Within r2SCAN, K2Cu3US5 [Cmcm] is found to have a compression modulus of 39 GPa. Within r2SCAN, CePdSb2 [P4/nmm, #129] is found to have a compression modulus of 61 GPa. Ca2H2O6S [C2/c, #15] was studied in r2SCAN, where its compression modulus equals 60 GPa. AuCu3Ge4Sr2 [P-4m2, #115] was studied in r2SCAN, where its compression modulus equals 80 GPa. Within r²SCAN+rVV10, BaCu2Te2Se6 [P-1] is found to have a compression modulus of 23 GPa. Within r2SCAN, GaRh2Sc [Fm-3m, #225] is found to have a compression modulus of 182 GPa. LaY6Sc [P4/mmm] was studied in r2SCAN, where its compression modulus equals 37 GPa. BaCu2Rh [R-3m, #166] was studied in r2SCAN, where its compression modulus equals 71 GPa.